Relaxed structures from a DFT study of randomly placed Br atoms on Mo sites in Mo (Im-3m); 3.0 per 100 lattice sites

They can include metastable forms, forms that only their symmetry keeps from distorting, and reference structures, such as a clean host or a free molecule. Many lattices were held, and may come from another functional. Learned potentials proposed many of the starting structures, and made any amorphous part.

A periodic cell (6 Br and 194 Mo atoms), relaxed in PBEsol with the lattice free:
200
Lattice="-3.1235 -6.2454 -12.4927 3.1272 -12.4915 6.2459 -14.0697 -1.5594 4.6873" pbc="T T T"
Mo -4.673 -7.816 -10.929
Mo -6.228 -9.371 -9.369
Mo -3.126 -9.364 -9.36
Mo -6.242 -6.236 -9.359
Mo -3.117 -6.242 -9.372
Mo -7.812 -10.917 -7.867
Mo -1.573 -14.052 -7.808
Mo -4.691 -10.934 -7.809
Mo -1.549 -10.927 -7.81
Mo -14.079 -7.811 -7.792
Mo -7.804 -7.803 -7.804
Mo -4.692 -7.812 -7.805
Mo -1.568 -7.795 -7.796
Mo -4.685 -4.684 -7.806
Mo -10.931 -7.826 -7.745
Mo -9.39 -12.487 -6.259
Mo -6.24 -9.352 -6.256
Mo -9.393 -6.252 -6.26
Mo -0.016 -18.72 -6.236
Mo -6.235 -15.613 -6.248
Mo -3.121 -15.612 -6.245
Mo -12.515 -12.494 -6.238
Mo -6.238 -12.502 -6.243
Mo -3.107 -12.492 -6.246
Mo -15.63 -9.37 -6.238
Mo -12.508 -9.362 -6.192
Mo -9.387 -9.362 -6.247
Mo -3.116 -9.367 -6.25
Mo -12.514 -6.297 -6.242
Mo -6.257 -6.239 -6.247
Mo -3.13 -6.248 -6.244
Mo -4.678 -17.169 -4.685
Mo -1.556 -17.178 -4.684
Mo -7.814 -17.107 -4.687
Mo -14.06 -14.055 -4.673
Mo -7.799 -14.098 -4.677
Mo -1.564 -14.051 -4.681
Mo -10.943 -14.046 -4.696
Mo -4.683 -14.048 -4.695
Mo -14.07 -10.927 -4.683
Mo -10.989 -10.935 -4.669
Br -7.835 -10.941 -4.706
Mo -4.628 -10.923 -4.689
Mo -1.557 -10.922 -4.686
Mo -14.072 -7.807 -4.67
Mo -10.924 -7.807 -4.665
Mo -7.804 -7.753 -4.679
Mo -4.679 -7.801 -4.689
Mo -1.551 -7.796 -4.668
Mo -7.804 -4.686 -4.683
Mo -4.687 -4.684 -4.679
Mo -1.564 -4.683 -4.694
Mo -9.393 -15.609 -3.165
Mo -9.376 -18.67 -3.124
Mo -6.238 -18.706 -3.123
Mo -12.507 -15.611 -3.127
Mo -6.238 -15.607 -3.113
Mo -3.123 -15.605 -3.125
Mo -0.003 -15.615 -3.121
Mo -12.5 -12.502 -3.105
Mo -9.386 -12.5 -3.114
Mo -6.25 -12.506 -3.112
Mo -3.116 -12.493 -3.126
Mo -0.008 -12.486 -3.122
Mo -12.513 -9.375 -3.119
Mo -9.384 -9.352 -3.107
Mo -6.241 -9.356 -3.128
Mo -3.11 -9.36 -3.124
Mo -0.004 -9.379 -3.126
Mo -3.136 -6.252 -3.126
Mo -15.629 -6.232 -3.135
Mo -12.51 -6.246 -3.123
Mo -9.389 -6.229 -3.135
Mo -6.256 -6.234 -3.109
Mo -6.247 -3.136 -3.13
Mo -3.137 -3.118 -3.128
Mo -14.065 -17.175 -1.565
Mo -10.943 -17.185 -1.579
Mo -7.797 -17.173 -1.564
Mo -4.681 -17.176 -1.572
Mo -14.065 -14.049 -1.562
Mo -10.934 -14.042 -1.577
Mo -7.796 -14.04 -1.559
Mo -4.686 -14.046 -1.576
Mo -1.575 -14.047 -1.556
Mo -14.065 -10.932 -1.559
Mo -10.944 -10.917 -1.561
Mo -4.684 -10.929 -1.616
Mo -1.556 -10.934 -1.561
Mo -14.066 -7.811 -1.573
Mo -10.925 -7.805 -1.569
Mo -7.805 -7.814 -1.552
Mo -4.692 -7.814 -1.575
Mo -1.574 -7.816 -1.551
Mo -14.069 -4.684 -1.561
Mo -7.817 -4.691 -1.561
Mo -4.699 -4.673 -1.555
Mo -1.622 -4.694 -1.564
Mo -1.575 -1.561 -1.563
Mo -7.802 -10.928 -1.517
Mo -10.926 -4.675 -1.541
Mo -9.391 -3.128 -0.053
Mo -12.497 -18.744 0.001
Mo -12.559 -15.623 0.012
Br -9.349 -15.594 -0.008
Mo -6.203 -15.631 -0.004
Mo -3.113 -15.621 -0.001
Mo 0.01 -15.614 0
Mo -12.504 -12.494 0.002
Mo -6.26 -12.503 0.006
Mo -3.122 -12.496 -0.01
Mo 0.005 -12.493 -0.008
Mo -9.393 -12.442 0.006
Mo -12.507 -9.365 0.002
Mo -9.397 -9.359 0.005
Mo -3.121 -9.358 -0.015
Mo 0.002 -9.37 0.003
Mo -6.268 -9.347 -0.003
Mo -9.385 -6.258 -0.01
Mo -0.011 -6.258 0.013
Mo -12.512 -6.246 -0.04
Mo -6.265 -6.232 0.003
Mo -3.136 -6.24 0.005
Mo -6.24 -3.119 -0.021
Mo -3.115 -3.124 0.001
Mo -0.008 -3.121 0.007
Mo -10.938 -7.827 1.543
Mo -14.091 -4.681 1.547
Br -7.714 -1.461 1.529
Mo -10.945 -17.19 1.567
Mo -7.807 -17.181 1.583
Mo -4.681 -14.102 1.555
Mo -1.556 -14.053 1.555
Mo 1.565 -14.059 1.569
Mo -10.952 -14.045 1.572
Mo -7.809 -14.047 1.568
Mo -10.946 -10.93 1.567
Mo -7.869 -10.924 1.575
Br -4.71 -10.945 1.562
Mo -1.511 -10.92 1.566
Mo -14.077 -7.812 1.557
Mo -7.796 -7.822 1.56
Mo -4.674 -7.758 1.555
Mo -1.553 -7.798 1.559
Mo -10.966 -4.709 1.561
Mo -7.818 -4.736 1.557
Mo -4.683 -4.688 1.56
Mo -1.558 -4.684 1.559
Mo -4.605 -1.569 1.553
Mo -12.514 -15.612 3.136
Mo -6.267 -15.623 3.123
Mo -12.499 -12.5 3.117
Mo -9.385 -12.5 3.141
Mo -6.275 -12.497 3.113
Mo -3.12 -12.499 3.131
Mo 0 -12.497 3.126
Mo -12.521 -9.432 3.125
Mo -9.398 -9.365 3.126
Mo -6.263 -9.365 3.135
Mo -3.115 -9.359 3.135
Mo 0.015 -9.366 3.123
Mo -9.307 -6.319 3.118
Br -12.476 -6.232 3.132
Mo -6.252 -6.244 3.122
Mo -3.116 -6.241 3.119
Mo -0.005 -6.25 3.132
Mo -6.185 -3.114 3.119
Mo -12.595 -3.044 3.128
Mo -9.386 -15.613 3.178
Br -9.502 -3.23 3.174
Mo -4.691 -14.054 4.619
Mo -10.94 -14.047 4.694
Mo -7.808 -14.041 4.68
Mo -1.57 -14.04 4.672
Mo -10.936 -10.933 4.688
Mo -7.804 -10.929 4.693
Mo -4.679 -10.921 4.738
Mo -1.56 -10.921 4.685
Mo 1.565 -10.924 4.684
Mo -10.931 -7.813 4.698
Mo -7.788 -7.826 4.693
Mo -4.686 -7.792 4.681
Mo -1.574 -7.808 4.677
Mo -10.937 -4.675 4.694
Mo -7.81 -4.7 4.706
Mo -12.5 -12.499 6.245
Mo -6.255 -12.48 6.236
Mo 0.005 -12.482 6.237
Mo -12.502 -9.365 6.247
Mo -9.386 -9.37 6.244
Mo -6.271 -9.351 6.245
Mo -9.397 -15.62 6.25
Mo -9.376 -12.489 6.263
Mo -3.119 -12.491 6.26
Mo -12.516 -6.25 6.303
Mo -10.967 -14.035 7.797
Mo -7.876 -14.048 7.797
Mo -10.935 -10.924 7.811
Mo -7.82 -10.929 7.801
Mo -9.378 -12.477 9.387

A periodic cell (6 Br and 194 Mo atoms), relaxed in PBEsol with the lattice free:
200
Lattice="0.0046 -6.2479 -12.4949 -12.4972 -6.2439 3.1264 -6.2535 12.5002 -6.2476" pbc="T T T"
Mo -7.814 4.684 -17.191
Mo -15.625 0.014 -15.614
Mo -12.496 0.015 -15.61
Mo -12.505 3.127 -15.622
Mo -9.373 3.133 -15.618
Mo -6.248 3.076 -15.627
Br -6.251 6.258 -15.576
Mo -17.167 -1.571 -14.071
Mo -14.048 -1.565 -14.061
Br -4.711 -1.565 -14.104
Mo -10.947 -1.55 -14.065
Mo -17.183 1.575 -14.066
Mo -14.056 1.578 -14.062
Mo -10.936 1.567 -14.056
Mo -7.811 1.564 -14.052
Mo -4.672 1.616 -14.051
Mo -7.856 -1.547 -14.043
Mo -10.948 4.689 -14.047
Mo -7.822 4.69 -14.049
Mo -3.121 -6.254 -12.489
Mo -15.603 -6.233 -12.489
Mo -12.472 -6.239 -12.487
Mo -15.623 -3.105 -12.489
Mo -12.488 -3.119 -12.486
Mo -9.375 -3.122 -12.543
Mo -6.24 -3.134 -12.485
Mo -3.094 -3.141 -12.481
Mo -15.561 0.003 -12.503
Mo -12.497 -0.004 -12.486
Mo -9.387 0.015 -12.495
Mo -6.265 0.005 -12.478
Mo -3.117 0.014 -12.483
Mo -15.63 3.126 -12.492
Mo -12.497 3.131 -12.496
Mo -9.376 3.146 -12.517
Mo -6.255 3.136 -12.507
Mo -9.38 6.256 -12.496
Mo -6.252 6.253 -12.424
Mo -7.813 1.572 -11.001
Mo -13.999 -7.802 -10.921
Mo -10.932 -7.817 -10.94
Mo -7.797 -7.81 -10.938
Mo -4.69 -7.814 -10.93
Mo -14.064 -4.685 -10.934
Mo -10.937 -4.7 -10.944
Mo -7.791 -4.686 -10.946
Mo -4.681 -4.681 -10.94
Mo -1.575 -4.668 -10.946
Mo -17.178 -1.557 -10.912
Mo -14.057 -1.558 -10.935
Mo -7.808 -1.552 -10.935
Mo -4.677 -1.553 -10.896
Mo -1.566 -1.551 -10.939
Mo -10.937 -1.546 -10.934
Mo -17.187 1.58 -10.93
Mo -14.062 1.569 -10.931
Mo -10.944 1.566 -10.941
Mo -4.691 1.573 -10.934
Mo -14.06 4.692 -10.934
Mo -10.928 4.68 -10.917
Mo -7.808 4.682 -10.932
Mo -4.685 4.686 -10.907
Mo -7.82 7.82 -10.929
Mo -9.398 3.127 -9.451
Mo -12.482 -9.374 -9.362
Mo -9.376 -9.381 -9.36
Mo -9.373 -6.315 -9.362
Mo -12.484 -6.238 -9.369
Mo -6.244 -6.244 -9.375
Mo -3.18 -6.248 -9.379
Mo -15.626 -3.1 -9.371
Mo -12.558 -3.109 -9.367
Br -9.371 -3.137 -9.414
Mo -6.189 -3.131 -9.37
Mo -3.115 -3.126 -9.365
Mo -15.62 0.008 -9.385
Mo -12.479 0.015 -9.364
Mo -6.248 -0.006 -9.353
Mo -3.113 0.002 -9.366
Mo -9.366 0.06 -9.371
Mo -15.64 3.129 -9.387
Mo -12.525 3.143 -9.377
Mo -6.233 3.122 -9.389
Mo -6.269 6.244 -9.365
Mo -12.499 6.255 -9.372
Mo -9.382 6.268 -9.375
Mo -6.26 9.376 -9.377
Mo -14.08 1.56 -7.865
Mo -10.931 -7.804 -7.806
Mo -7.808 -7.817 -7.804
Mo -14.073 -4.692 -7.81
Mo -10.949 -4.686 -7.793
Mo -7.79 -4.696 -7.801
Mo -4.683 -4.688 -7.8
Mo -1.57 -4.675 -7.807
Mo -7.828 -1.661 -7.803
Mo -14.073 -1.555 -7.805
Mo -4.68 -1.563 -7.806
Mo -1.566 -1.555 -7.803
Mo -10.953 -1.549 -7.799
Br -7.705 1.438 -7.838
Mo -17.182 1.573 -7.804
Mo -11.017 1.583 -7.807
Mo -4.62 1.572 -7.802
Mo -17.181 4.687 -7.801
Mo -14.072 4.698 -7.81
Mo -10.972 4.701 -7.804
Mo -4.683 4.694 -7.816
Mo -7.817 4.767 -7.817
Mo -10.948 7.817 -7.817
Mo -7.806 7.834 -7.812
Mo -4.743 7.819 -7.817
Mo -12.496 -9.3 -6.251
Mo -12.492 -6.235 -6.259
Mo -6.259 -6.239 -6.251
Mo -15.613 -3.121 -6.258
Mo -3.115 -3.124 -6.251
Mo -9.36 -0.084 -6.257
Mo -15.635 -0.003 -6.259
Mo -12.487 -0.01 -6.255
Mo -15.632 3.149 -6.26
Mo -12.582 3.118 -6.253
Mo -9.37 6.338 -6.252
Mo -6.257 6.262 -6.251
Mo -9.373 -6.25 -6.244
Mo -12.487 -3.124 -6.246
Mo -9.378 -3.146 -6.183
Mo -6.234 -3.133 -6.243
Mo 0.003 -3.125 -6.249
Mo -6.238 -0.031 -6.248
Mo -3.12 -0.004 -6.239
Mo -6.18 3.122 -6.246
Mo -3.11 3.124 -6.245
Br -9.458 3.263 -6.195
Mo -15.63 6.267 -6.249
Mo -12.504 6.262 -6.25
Mo -9.371 9.393 -6.244
Mo -6.255 9.381 -6.243
Mo -4.691 4.687 -4.759
Mo -10.931 -7.797 -4.676
Mo -14.057 -4.68 -4.681
Mo -10.939 -4.681 -4.671
Mo -7.81 -4.69 -4.675
Mo -4.684 -4.691 -4.687
Mo -14.053 -1.611 -4.693
Mo -7.802 -1.567 -4.676
Mo -4.686 -1.561 -4.684
Mo -1.555 -1.555 -4.684
Mo -10.93 -1.546 -4.686
Mo -10.851 1.58 -4.692
Mo -4.672 1.572 -4.677
Mo -1.565 1.571 -4.675
Mo -17.181 4.692 -4.693
Mo -10.944 4.691 -4.687
Mo -7.811 4.708 -4.662
Mo -14.068 4.754 -4.682
Mo -14.07 7.819 -4.683
Mo -10.94 7.823 -4.681
Mo -7.809 7.817 -4.678
Mo -4.682 7.796 -4.696
Br -14.035 1.545 -4.625
Mo -7.804 1.566 -4.599
Mo -9.368 -6.255 -3.12
Mo -12.497 -6.242 -3.133
Mo -12.497 -3.121 -3.111
Mo -9.374 -3.122 -3.116
Mo -6.247 -3.119 -3.122
Mo -3.12 -3.121 -3.126
Mo -15.627 0.006 -3.123
Mo -12.476 0.002 -3.123
Mo -9.37 -0.004 -3.113
Mo -6.258 0.003 -3.13
Mo -3.128 -0.006 -3.126
Mo -15.64 3.149 -3.101
Mo -12.49 3.137 -3.124
Mo -9.363 3.126 -3.054
Mo -6.256 3.117 -3.116
Mo -3.114 3.115 -3.123
Mo -9.388 6.261 -3.126
Mo -6.265 6.257 -3.134
Mo -10.942 -4.683 -1.559
Mo -7.812 -4.681 -1.563
Mo -14.073 -1.554 -1.56
Mo -10.937 -1.553 -1.573
Mo -7.814 -1.564 -1.562
Mo -4.676 -1.568 -1.558
Mo -1.559 -1.559 -1.568
Mo -4.68 1.507 -1.553
Mo -10.949 1.558 -1.564
Mo -7.794 1.554 -1.55
Mo -1.563 1.57 -1.569
Mo -14.068 1.569 -1.492
Mo -12.496 -6.243 0.002
Mo -12.49 -3.114 -0.001
Mo -9.373 -3.124 0.011
Mo -6.245 -3.118 -0.001
Mo -9.371 0.001 0.001
Mo -6.255 -0.005 0.001
Mo -10.934 -4.679 1.556
Mo -12.499 -6.246 3.075

A periodic cell (6 Br and 194 Mo atoms), relaxed in PBEsol with the lattice free:
200
Lattice="-0.0015 12.4982 6.25 -0.0011 6.2483 -12.4982 -15.6142 0.002 -0.0004" pbc="T T T"
Mo -12.508 6.258 -12.487
Mo -9.356 6.252 -12.491
Mo -14.055 7.814 -10.945
Mo -10.931 7.812 -10.939
Mo -7.808 7.809 -10.946
Mo -4.692 7.818 -10.932
Mo -1.556 7.811 -10.933
Mo -12.484 6.249 -9.364
Mo -6.253 6.249 -9.362
Mo 0 6.25 -9.371
Mo -9.374 6.255 -9.372
Mo -3.132 6.301 -9.37
Mo -15.606 9.368 -9.365
Mo -12.494 9.373 -9.371
Mo -9.368 9.376 -9.364
Mo -6.249 9.37 -9.371
Mo -3.126 9.367 -9.359
Mo -15.602 12.492 -9.366
Mo -12.487 12.487 -9.37
Mo -9.365 12.491 -9.371
Mo -6.254 12.494 -9.372
Mo -3.13 12.489 -9.368
Mo -14.057 4.689 -7.808
Mo -10.944 4.7 -7.824
Mo -7.812 4.698 -7.812
Mo -4.679 4.708 -7.808
Mo -1.554 4.691 -7.808
Mo -14.049 7.814 -7.812
Mo -10.936 7.818 -7.818
Mo -7.808 7.817 -7.817
Mo -4.692 7.824 -7.804
Mo -1.556 7.814 -7.81
Mo -14.057 10.946 -7.82
Mo -10.934 10.932 -7.811
Mo -7.808 10.939 -7.821
Mo -4.678 10.937 -7.829
Mo -1.563 10.937 -7.812
Mo -14.048 14.069 -7.818
Mo -10.929 14.053 -7.806
Mo -7.816 14.07 -7.813
Mo -4.691 14.058 -7.819
Mo -1.553 14.06 -7.765
Mo -12.538 3.142 -6.252
Mo -0.014 6.236 -6.251
Mo -12.498 12.502 -6.251
Mo -9.365 12.497 -6.251
Mo -6.234 12.494 -6.286
Mo -6.245 15.629 -6.253
Mo -3.134 15.616 -6.292
Mo -6.179 3.13 -6.242
Mo -12.502 6.248 -6.247
Mo -6.234 6.232 -6.248
Mo -9.362 6.299 -6.244
Mo -3.12 6.253 -6.248
Mo -12.487 9.377 -6.246
Mo -9.36 9.383 -6.237
Mo -6.247 9.365 -6.245
Mo -3.132 9.385 -6.241
Mo -0.006 9.365 -6.249
Mo -3.129 12.494 -6.24
Mo -0.002 12.498 -6.238
Mo -12.498 15.621 -6.247
Mo -9.365 15.616 -6.246
Mo -0.001 15.633 -6.245
Mo -3.124 18.742 -6.248
Mo -0.015 18.743 -6.247
Mo -14.059 4.699 -4.683
Mo -10.95 4.706 -4.668
Mo -7.806 4.7 -4.681
Mo -4.684 4.704 -4.68
Mo -1.553 4.701 -4.688
Mo -14.051 7.812 -4.683
Mo -10.934 7.824 -4.689
Mo -7.809 7.814 -4.68
Mo -4.687 7.808 -4.696
Mo -1.56 7.823 -4.691
Mo -14.057 10.938 -4.69
Mo -10.94 10.933 -4.696
Mo -7.817 10.929 -4.698
Mo -4.675 10.911 -4.712
Mo -1.547 10.925 -4.696
Mo -14.045 14.059 -4.691
Mo -10.945 14.062 -4.697
Mo -7.819 14.061 -4.696
Mo -4.692 14.059 -4.705
Mo -1.544 14.052 -4.702
Mo -14.049 17.189 -4.692
Mo -10.939 17.191 -4.696
Mo -7.819 17.202 -4.7
Mo -4.693 17.206 -4.704
Mo -1.556 17.194 -4.696
Mo -9.379 15.634 -3.194
Br -3.122 15.604 -3.167
Mo -15.559 3.121 -3.126
Mo -12.493 3.125 -3.123
Mo -9.37 3.137 -3.071
Mo -6.307 3.118 -3.132
Br -3.114 3.144 -3.059
Mo -15.61 6.243 -3.141
Mo -12.483 6.242 -3.131
Mo -9.373 6.248 -3.124
Mo -6.248 6.236 -3.137
Mo -3.129 6.295 -3.131
Mo -6.246 9.322 -3.127
Mo -15.604 9.377 -3.132
Mo -12.501 9.368 -3.132
Mo -9.363 9.372 -3.132
Mo -3.129 9.376 -3.132
Mo -3.075 12.428 -3.129
Mo -12.495 12.509 -3.13
Mo -9.431 12.492 -3.137
Mo -0.003 12.499 -3.113
Br -6.301 12.586 -3.062
Mo -15.561 15.629 -3.127
Mo -12.493 15.63 -3.126
Mo -6.301 15.703 -3.132
Mo -14.038 1.557 -1.571
Mo -10.936 1.565 -1.562
Mo -7.822 1.555 -1.566
Mo -4.703 1.554 -1.551
Mo -14.054 4.697 -1.555
Mo -10.939 4.693 -1.553
Mo -7.806 4.697 -1.55
Mo -14.05 7.821 -1.552
Mo -10.926 7.813 -1.568
Mo -7.817 7.815 -1.558
Mo -4.689 7.813 -1.553
Mo -1.553 7.822 -1.61
Mo -14.061 10.935 -1.557
Mo -10.952 10.923 -1.614
Mo -7.813 10.935 -1.559
Mo -1.555 10.924 -1.558
Mo -14.046 14.046 -1.558
Mo -10.932 14.061 -1.565
Mo -4.691 14.053 -1.559
Mo -1.548 14.057 -1.558
Mo -1.545 1.557 -1.547
Mo -4.691 4.701 -1.547
Mo -1.552 4.699 -1.548
Mo -4.674 10.915 -1.545
Mo -7.824 14.049 -1.549
Br -9.31 15.543 -0.058
Mo -6.238 0.006 0.001
Mo -15.607 3.112 0.001
Mo -12.491 3.13 0.007
Mo -9.37 3.125 0.007
Mo -6.242 3.124 0.005
Mo -15.61 6.239 -0.013
Mo -12.495 6.239 -0.013
Mo -9.359 6.246 0
Mo -6.245 6.245 -0.011
Mo -3.129 6.244 -0.007
Mo -12.488 9.364 -0.016
Mo -9.356 9.368 -0.019
Mo -6.248 9.381 -0.007
Mo -3.14 9.384 -0.015
Mo -0.002 9.385 -0.017
Mo -9.366 12.418 0.004
Mo -12.517 12.508 -0.005
Mo -3.129 12.503 -0.007
Mo -0.017 12.518 -0.002
Mo -3.127 15.618 0.002
Mo -0.006 15.619 0.001
Mo -3.127 3.118 0.058
Mo -6.223 12.507 0.06
Mo -1.557 4.628 1.57
Mo -14.058 4.689 1.559
Mo -10.93 4.683 1.562
Mo -7.806 4.682 1.559
Mo -4.689 4.692 1.57
Mo -13.997 7.819 1.567
Mo -10.932 7.754 1.562
Mo -7.806 7.813 1.563
Mo -4.742 7.813 1.565
Br -1.571 7.771 1.556
Mo -14.101 10.938 1.561
Br -10.937 10.927 1.584
Mo -7.762 10.927 1.58
Mo -4.685 10.926 1.568
Mo -1.559 10.985 1.559
Mo -14.045 14.061 1.56
Mo -10.927 14.122 1.56
Mo -7.819 14.054 1.559
Mo -4.684 14.056 1.566
Mo -1.557 14.061 1.558
Mo -15.61 9.381 3.134
Mo -12.495 9.363 3.141
Mo -9.359 9.36 3.135
Mo -6.252 9.375 3.133
Mo -3.133 9.383 3.13
Mo -12.496 12.506 3.129
Mo -9.37 12.507 3.136
Mo -6.243 12.505 3.129
Mo -3.132 12.457 3.123
Mo -0.003 12.509 3.131
Mo -14.064 10.931 4.678
Mo -10.937 10.94 4.738
Mo -7.8 10.939 4.69
Mo -4.683 10.925 4.683
Mo -1.554 10.937 4.685
